Computed values

formula & symmetry & system & method & remark & highest phonon wavenumber at q = 0 (without LO–TO splitting) [cm^-1] \\
\hline
trigonal AcHgO$_{6}$I & P312 & ε$_{biax}$ = -1.5% in the (0001) plane & PBEsol & without LO-TO splitting & 693 \\